r2SCAN+rVV10 run on β-Si3N4(0001) slab terminated by 6.0 NH2 and 6.0 NH per square nanometer of surface, surface N atom (bonded to H and Si, and to Si of the adsorbate; donating an H bond to N; level with the adsorbate-free surface's top heavy atom) beside the adsorbed product of the step N-H* + SiH2I2 → N-SiH2I* + HI, coverage 0.67 per nm² (remark: the product may have lower forms) finished: bonded N–H distance = 1.03 Å, bonded N–Si distance = 1.74 Å, N–Si bond length to the adsorbate = 1.68 Å, H···N distance as donor D in D–H···N = 1.89 Å
r2SCAN+rVV10 run on α-cristobalite SiO2(101) surface with 4.9 single silanol groups per nm², N atom (in C16H41HfN4; bonded to H, 2 C and Hf; donating an H bond to O) of reacted Hf(NEt2)4 (turned into C16H41HfN4 (with H from the slab, on O)), coverage 0.61 per nm² (remark: other products may be lower) finished: bonded N–H distance = 1.02 Å, length of the shortest nitrogen–carbon bond = 1.48 Å, longest N–C bond = 1.49 Å, bonded N–Hf distance = 2.45 Å, H···O distance as donor D in D–H···O = 2.18 Å, z − z(top heavy atom of the adsorbate-free surface) = 2.0 Å